lithium nitridoferrate(II) (Li$_{4}$FeN$_{2}$) (#2)
functional: DFT (r2SCAN)
mass density: 2.45 g/cc
decomposition energy (negative if stable): 63 meV/atom
E$_{coh}$: 3.36 eV per atom

NiYBa$_{2}$O$_{6}$ (#225)
functional: r2SCAN+U
mass density: 6.25 g/cc
decomposition energy (negative if stable): 109 meV/atom
N(E$_{F}$): 0.46 per eV per atom